Calculated properties

compound	system	method	remark	result
CH3N(CH2)CH3(ads) on Pt(111)	-	r²SCAN+rVV10//rev-vdW-DF2	the same calculation in rev-vdW-DF2 missed its lab check	formation energy referenced to gas-phase CH4, NH3 and H2 1.55 eV
the reaction HCOOH* + Cl* → HCOO* + HCl* on W(110)	-	RPBE//rev-vdW-DF2	a lower path, on which other bonds change too, may exist	ΔE‡ from the separately adsorbed reactants 1.35 eV
amorphous GaZnO_x (Ga/Zn = 5/1)	O atom (bonded to 3 Ga; 3.89 Å from the defect) at interstitial H (charge +1; as a hydroxyl; nearest metals Ga at 2.3 Å, Ga at 2.4 Å, Zn at 2.4 Å, Ga at 2.7 Å and Ga at 2.8 Å)	DFT (r2SCAN)	such values missed their lab check; a learned potential made the glass	¹⁷O QCC (C_Q) 6.06 MHz; EFG asymmetry parameter η 0.55
a-InGaZnO (In:Ga:Zn = 1:1:2)	O atom (bonded to 1 In, 1 Ga and 1 Zn; 2.53 Å from the defect) at an O vacancy (charge +2; the missing O was bonded to 1 In, 1 Ga and 2 Zn; nearest metals Zn at 2.4 Å, Zn at 2.4 Å, Ga at 2.6 Å, Zn at 3.3 Å and Ga at 3.4 Å)	DFT (r2SCAN)	not checked against measurements; a learned potential made the glass; includes a lasting rearrangement of the glass; without the cell's charged background, about 0.2 eV higher per unit of positive charge; with the core hole its sign may differ	initial-state O 1s core-level shift (CLS) from the mean O binding energy in the defect-free film -0.42 eV; ΔEB(O 1s, initial state) with respect to the same site in the defect-free cell -0.78 eV